Computed values

WMoRh2 in I4/mmm by PBEsol -> mean ρ0 × λ over crystal directions 7.530 10⁻¹⁶ Ω m², basal-plane ρλ 7.339 10⁻¹⁶ Ω m², ρ × λ parallel to the c axis 7.942 10⁻¹⁶ Ω m², Poisson's ratio (Voigt–Reuss–Hill average) 0.272, aggregate compressional wave velocity VP 6.155 km/s, transverse wave speed cT in a polycrystalline solid 3.443 km/s
Mo₂ZnC in P6̄m2 by PBEsol -> mean ρ0 × λ over crystal directions 16.17 10⁻¹⁶ Ω m², basal-plane ρλ 13.25 10⁻¹⁶ Ω m², ρ × λ parallel to the c axis 28.90 10⁻¹⁶ Ω m², Poisson's ratio (Voigt–Reuss–Hill average) 0.277, aggregate compressional wave velocity VP 6.500 km/s, transverse wave speed cT in a polycrystalline solid 3.612 km/s
SnCuGe in F4̄3m by PBEsol -> mean ρ0 × λ over crystal directions 7.676 10⁻¹⁶ Ω m², Poisson's ratio (Voigt–Reuss–Hill average) 0.464
TaMo2Ga in P4/mmm by PBEsol -> mean ρ0 × λ over crystal directions 11.14 10⁻¹⁶ Ω m², basal-plane ρλ 17.68 10⁻¹⁶ Ω m², ρ × λ parallel to the c axis 6.402 10⁻¹⁶ Ω m², Poisson's ratio (Voigt–Reuss–Hill average) 0.317, aggregate compressional wave velocity VP 5.432 km/s, transverse wave speed cT in a polycrystalline solid 2.810 km/s
Sc2CuIn in P4/mmm by PBEsol -> mean ρ0 × λ over crystal directions 13.37 10⁻¹⁶ Ω m², basal-plane ρλ 12.34 10⁻¹⁶ Ω m², ρ × λ parallel to the c axis 16.05 10⁻¹⁶ Ω m², Poisson's ratio (Voigt–Reuss–Hill average) 0.286, aggregate compressional wave velocity VP 4.933 km/s, transverse wave speed cT in a polycrystalline solid 2.700 km/s
MgZrRuAg in P4mm by PBEsol -> mean ρ0 × λ over crystal directions 14.72 10⁻¹⁶ Ω m², basal-plane ρλ 18.90 10⁻¹⁶ Ω m², ρ × λ parallel to the c axis 10.20 10⁻¹⁶ Ω m², Poisson's ratio (Voigt–Reuss–Hill average) 0.314, aggregate compressional wave velocity VP 4.633 km/s, transverse wave speed cT in a polycrystalline solid 2.411 km/s
LaIrPt in P6̄m2 by PBEsol -> mean ρ0 × λ over crystal directions 62.60 10⁻¹⁶ Ω m², basal-plane ρλ 56.22 10⁻¹⁶ Ω m², ρ × λ parallel to the c axis 80.98 10⁻¹⁶ Ω m², Poisson's ratio (Voigt–Reuss–Hill average) 0.357, aggregate compressional wave velocity VP 3.794 km/s, transverse wave speed cT in a polycrystalline solid 1.788 km/s
HfNbP₂ in R3m by PBEsol -> mean ρ0 × λ over crystal directions 12.60 10⁻¹⁶ Ω m², basal-plane ρλ 13.88 10⁻¹⁶ Ω m², ρ × λ parallel to the c axis 10.63 10⁻¹⁶ Ω m², Poisson's ratio (Voigt–Reuss–Hill average) 0.290, aggregate compressional wave velocity VP 5.809 km/s, transverse wave speed cT in a polycrystalline solid 3.158 km/s
Ta2WV in P4/mmm by PBEsol -> mean ρ0 × λ over crystal directions 4.929 10⁻¹⁶ Ω m², basal-plane ρλ 4.856 10⁻¹⁶ Ω m², ρ × λ parallel to the c axis 5.083 10⁻¹⁶ Ω m², Poisson's ratio (Voigt–Reuss–Hill average) 0.370, aggregate compressional wave velocity VP 4.497 km/s, transverse wave speed cT in a polycrystalline solid 2.039 km/s
Sc₂ZrZn in P4/mmm by r²SCAN (remark: doubtful) -> mean ρ0 × λ over crystal directions 13.71 10⁻¹⁶ Ω m²
Sc2LaNi in P4mm by PBEsol -> mean ρ0 × λ over crystal directions 15.20 10⁻¹⁶ Ω m², basal-plane ρλ 12.82 10⁻¹⁶ Ω m², ρ × λ parallel to the c axis 24.14 10⁻¹⁶ Ω m², Poisson's ratio (Voigt–Reuss–Hill average) 0.351, aggregate compressional wave velocity VP 4.023 km/s, transverse wave speed cT in a polycrystalline solid 1.927 km/s
WRu₂Ir in P4/mmm by PBEsol -> mean ρ0 × λ over crystal directions 7.498 10⁻¹⁶ Ω m², basal-plane ρλ 7.470 10⁻¹⁶ Ω m², ρ × λ parallel to the c axis 7.555 10⁻¹⁶ Ω m², Poisson's ratio (Voigt–Reuss–Hill average) 0.261, aggregate compressional wave velocity VP 6.055 km/s, transverse wave speed cT in a polycrystalline solid 3.443 km/s